Computed values

Ni3Sn-type InTi3, substitutional tantalum on the indium site, 1 of 6 replaced; OFR2; density of states N(E) averaged over approximately EF ± 0.4 eV: 1.165 states/eV per atom
TaNbW2 (Fm-3m); GGA-PBEsol; average volume per atom: 16.5 Å3/atom
Sn7Y3 (Cmmm, No. 65), neutral tin monovacancy (site 1 of 4), 30 atoms/cell; HSE; density of states N(E) averaged over approximately EF ± 0.4 eV: 0.325 states/eV per atom
Al5GaSrBa4 (P-6m2, No. 187); r2SCAN-L; density of states N(E) averaged over approximately EF ± 0.4 eV: 0.655 states/eV per atom
MnCa2I6 (R-3, No. 148), 2D slab, 2-layer; HSE; net spin moment: 0.56 μB per atom
Mn6GeSi (Pm-3); SevenNet-0 (machine-learned potential); average volume per atom: 11.3 Å3/atom
AgPtF6 (R-3, No. 148), neutral silver on the platinum site, 32-atom supercell, referenced to the pure elements; r2SCAN+SOC (remark: doubtful: it includes the strain energy of another functional's geometry); E_f: 2.22 eV
Cu2CoSc3 (0 1 0) surface (Cmmm, No. 65), thickness t = 6.7 Å; r²SCAN; density of states N(E) averaged over approximately EF ± 0.2 eV: 0.584 states/eV per atom
RbSb (0 1 0) surface (P2_1/c, No. 14), thickness t = 7.2 Å; HSE; E_vac − E_VBM: 3.04 eV
W6V5Ta (0 0 1) surface (Immm, No. 71), thickness t = 6.5 Å; r2SCAN+SOC; density of states N(E) averaged over approximately EF ± 0.2 eV: 1.022 states/eV per atom
Al3U (1 1 1) surface (Pm-3m, No. 221), thickness t = 4.9 Å; PET-OMat-S (machine-learned potential) (remark: not the ground state); γ_surf: 1.34 J/m²
Ca2NI (P6_3/mmc, No. 194), neutral nitrogen monovacancy, 32-atom supercell, referenced to the pure elements; LDA (remark: doubtful: it includes the strain energy of another functional's geometry); E_f: 3.83 eV